Simulation summary

1. monoclinic Sc3PdGe3 [C2/m], (100) surface plane, d_slab = 9.5 Å: DFT (PBEsol) work function Φ 3.74 eV
2. tetragonal BaIrRhP2 [I-4m2], (100) surface plane, d_slab = 7.8 Å: HISS calculated Eg 0.00 eV
3. tetragonal MgNiP [P4/nmm], (100) surface plane, d_slab = 5.6 Å: r2SCAN+rVV10 density of electronic states g(E) within roughly 0.2 eV on either side of the Fermi level 0.594 states/eV per atom
4. trigonal RbGaSbH [P3m1]: HSE06 hybrid DFT calculated smallest direct gap 1.346 eV
5. trigonal TiPt4S3Se7 [P3m1]: HSE06+D3(BJ) (remark: doubtful: the average over energy may be far from the value at the Fermi level itself, and can even change the other way) density of electronic states g(E) within roughly 0.4 eV on either side of the Fermi level 0.110 states/eV per atom
6. trigonal ordered Hf0.5Zr0.5SnSe4 [P3m1]: r2SCAN+D3(BJ) lattice constant a 3.796 Å, lattice parameter c 24.86 Å
7. rhombohedral RbCrSe2 [R3m]: BLYP largest local magnetic moment (spin contribution) 3.221 Bohr magnetons
8. La6NO5 [C2/m], (010) surface, 10.9 Å film: r2SCAN+rVV10 density of electronic states g(E) within roughly 0.2 eV on either side of the Fermi level 0.618 states/eV per atom
9. RuN2 [Pnnm], Mo substituting for Ru, 1 in 8: PET-OMat-S (machine-learned potential) ΔE_sub -0.79 eV
10. NiSi2 [Fm-3m]: rMS-RPBEl density of electronic states g(E) within roughly 0.4 eV on either side of the Fermi level 0.309 states/eV per atom
11. monoclinic Sr2AlGeAs [P2_1/m], (100) surface plane, d_slab = 14.6 Å: HSE06 hybrid DFT calculated smallest direct gap 0.820 eV
12. orthorhombic Mg2Cu [Fddd]: r2SCAN meta-GGA formation energy per atom -0.10 eV atom⁻¹; vs expt.: formation enthalpy = -28.8 kJ/mol (298 K)
13. BaLaMn2S5 [P4/mmm], neutral La vacancy, 36-atom cell, from the pure elements: HSE06 hybrid DFT (remark: not the ground state; doubtful: it includes the strain energy of another functional's geometry) formation energy 9.43 eV
14. monoclinic Ag2TeSeS [Cm]: SG4 volume 24.1 Å³/atom
15. rhombohedral CoAlF6 [R-3], Hg at the Al position, 1/4 substitution: r2SCAN meta-GGA (remark: doubtful: the run may have ended in a false, metastable or unconverged electronic or spin state) density of electronic states g(E) within roughly 0.4 eV on either side of the Fermi level 0.277 states/eV per atom, spin polarisation of the electronic states near the Fermi level -58.22 %, largest local magnetic moment (spin contribution) 3.328 Bohr magnetons
16. hexagonal Ta3InB2 [P6_3/mmc], neutral Ta vacancy (6-fold site), 36-atom host supercell, chemical potentials taken from the elemental phases: AM05 (remark: doubtful: it includes the strain energy of another functional's geometry) formation energy 8.29 eV